Calculated properties

a-Al<sub>2</sub>O<sub>3</sub> with 7.2 F/nm², reaction Al(py)* + 3 F* → Al vacancy + AlF3(py)(g) (py = pyridine) at a top Al atom (originally bonded to 2 O and 2 F), 1.11 nm² slab cell
functional: RPBE//r2SCAN+rVV10
remark: not checked against measurements; one patch of a glass that a learned potential made; the surface is metastable, as it has a lower form
desorption energy of the etching product: 1.18 eV

β-ZrF<sub>4</sub> (100) facet, reaction Zr(Me2amd)2* + 2 F* → Zr vacancy + ZrF2(Me2amd)2(g) (Me2amd = N,N'-dimethylacetamidinate) at a top Zr atom (originally bonded to 6 F), 1.54 nm² slab cell
functional: ωB97M-V//r2SCAN+rVV10
remark: not checked against measurements; a state may be metastable
desorption energy of the etching product: 4.36 eV

chlorinated monoclinic HfO2(-111), with 9.2 Cl per nm², reaction Hf(SCH3)2* + 2 Cl* → Hf vacancy + HfCl2(SCH3)2(g) at a top Hf atom (originally bonded to 4 O and 3 Cl), 1.31 nm² cell
functional: rev-vdW-DF2//r2SCAN+rVV10
remark: not checked against measurements; includes the strain of a crowded layer; may include a rearrangement of the surface
desorption energy of the etching product: 2.03 eV